Calculated properties

HSE06 gives CaPd(CO3)2 (R-3) a calculated minimum direct band gap of 3.30 eV.
r2SCAN predicts that ScNi4Sb (F-43m) has an optical absorption per unit volume of a small spherical particle in water between 400 and 700 nm of 10 μm²/μm³ and an optical absorption per unit volume of a small spherical particle in water between 700 and 1350 nm of 2.9 μm²/μm³.
r²SCAN+rVV10 gives HgSb2F12 (P-1) a hole effective mass at 11° from the c axis of 8.3 m_0 and a hole mass 13° off the a-axis of 29 m_0.
r2SCAN predicts that LaMgIn intermetallic (P-62m) has an electric field gradient Vzz at La of 10.4 ×10²¹ V/m², a ηQ(La) of 0.79, a size of the La NMR quadrupolar coupling CQ of 51.7 MHz, a highest La NQR frequency of 10.3 MHz, an electric field gradient Vzz at Mg of -0.34 ×10²¹ V/m² and a ηQ(Mg) of 0.25.
r2SCAN predicts that La5PdZn4 (P4/mmm) has a mean atomic volume of 26.1 Å3/atom.
r2SCAN gives the palladium bismuth telluride Pd8BiTe2 (C2/m) a PDOS(EF) of palladium 4d orbitals per eV per atom of Pd of 0.29, a PDOS(EF) of bismuth 6s orbitals per eV per atom of Bi of 0.062, a PDOS(EF) of bismuth 6p orbitals per eV per atom of Bi of 0.48, a PDOS(EF) of tellurium 5s orbitals per eV per atom of Te of 0.073 and a PDOS(EF) of tellurium 5p orbitals per eV per atom of Te of 0.45.
r2SCAN gives Ni5Pt6 intermetallic (P2/m) a PDOS(EF) of nickel 3d orbitals per eV per atom of Ni of 1.09 and a PDOS(EF) of platinum 5d orbitals per eV per atom of Pt of 0.51.
r²SCAN+rVV10 predicts that C8H12N2O3 (P-1) has a stiffness coefficient c24 of 1.4 GPa, a stiffness coefficient c25 of -3.6 GPa, a stiffness coefficient c26 of 0.8 GPa, a stiffness coefficient c34 of 5.0 GPa, a stiffness coefficient c35 of -6.3 GPa and a stiffness coefficient c36 of -3.4 GPa.
r²SCAN+rVV10 predicts that CeBrCl3 (C2/m) has a dNN(Ce–Cl) of 2.66 Å and a dNN(Ce–Br) of 2.79 Å.
r2SCAN gives the magnesium palladium silicide MgPd2Si2 (Fmmm) a stiffness coefficient c44 of 14.7 GPa, a stiffness coefficient c55 of 18.0 GPa and a stiffness coefficient c66 of 30.1 GPa.
r2SCAN gives Ta6NbPd (Cmmm) an absorptive part of the interband relative permittivity at 0.5 eV of 133, an absorptive part of the interband relative permittivity at 0.75 eV of 90, an absorptive part of the interband relative permittivity at 1 eV of 67, an absorptive part of the interband relative permittivity at 1.25 eV of 51, an absorptive part of the interband relative permittivity at 1.5 eV of 36 and an absorptive part of the interband relative permittivity at 2 eV of 23.
r2SCAN predicts that CuNiSbS4 (Imma) has a stiffness coefficient c44 of 58.9 GPa, a stiffness coefficient c55 of 54.3 GPa and a stiffness coefficient c66 of 29.7 GPa.
r2SCAN predicts that La2Y2Si2O (I4/mmm) has an absorptive part of the interband relative permittivity at 0.5 eV of 28, an absorptive part of the interband relative permittivity at 0.75 eV of 18, an absorptive part of the interband relative permittivity at 1 eV of 16, an absorptive part of the interband relative permittivity at 1.25 eV of 14, an absorptive part of the interband relative permittivity at 1.5 eV of 16 and an absorptive part of the interband relative permittivity at 2 eV of 14.
r2SCAN gives Mg4Zn3In intermetallic (P4/mmm) a PDOS(EF) of zinc 3d orbitals per eV per atom of Zn of 0.006, a PDOS(EF) of indium 5s orbitals per eV per atom of In of 0.076 and a PDOS(EF) of indium 5p orbitals per eV per atom of In of 0.56.
r²SCAN+rVV10 predicts that (O2)Sb(Cl2)F6 (P-1) has a me* (DOS) of 25 m_0, an effective conduction band density of states (300 K) of 3.2e+21 cm⁻³, an energy distance to the next-lowest conduction band with the same spin orientation of 0.86 eV, a valence-band hole effective mass of 14 m_0, a m*_DOS,h of 10 m_0 and a valence band effective density of states Nv at room temperature of 8.2e+20 cm⁻³.
r2SCAN gives Sc4RuPt3 intermetallic (I4/mmm) a width of the photon-energy range with hyperbolic dispersion of 0.00 eV and a mean interband ε″ (800–2500 nm) of 35.
r²SCAN+rVV10 gives Sr3CaSe4 (P4/mmm) an average Bader volume per Sr atom of 19.1 Å^3, an average Bader volume per Ca atom of 14.8 Å^3 and an average Bader volume per Se atom of 40.6 Å^3.
r²SCAN shifted to the HSE06 gap with spin–orbit coupling gives η-uranium trioxide a real part of the refractive index for E ∥ a at 589 nm of 2.35, a real part of the refractive index for E ∥ b at 589 nm of 2.43 and a refractive index n in the crystallographic c direction at λ = 589 nm of 2.31.
r²SCAN+rVV10 predicts that C5H10F2N2 (C2/c) has an effective mass of electrons at an angle of 9° to [10−1] of 0.99 m_0, an effective mass of electrons at an angle of 8° to [101] of 3.7 m_0 and an effective mass of electrons along the crystallographic b axis of 5.9 m_0.
r2SCAN gives Ba2Sr8Ca intermetallic (C2/m) a mean atomic volume of 56.5 Å3/atom.
r2SCAN gives MgCu2Zn10 intermetallic (Fmmm) a width of the photon-energy range with hyperbolic dispersion of 0.00 eV and a mean interband ε″ (800–2500 nm) of 72.
r²SCAN+rVV10 predicts that SrLaCuSe2S (Cmcm) has a splitting of the top two valence bands of 0.00 eV.
r2SCAN gives Sr2NiRuIn4 intermetallic (Amm2) a dNN(Ni–In) of 2.71 Å, a dNN(Ru–In) of 2.77 Å, a dNN(Sr–Ni) of 3.06 Å and a dNN(Sr–Ru) of 3.08 Å.
r²SCAN+rVV10 shifted to the HSE06 gap gives Tl2InGaBr6 (R-3) a long-wavelength refractive index of 2.22, a high-frequency dielectric constant of 4.93, a RI at 589 nm of 2.48, a long-wavelength Δn of 0.101, an optical birefringence at 589 nm of 0.226 and a direct absorption onset at α = 1 μm⁻¹ of 2.45 eV.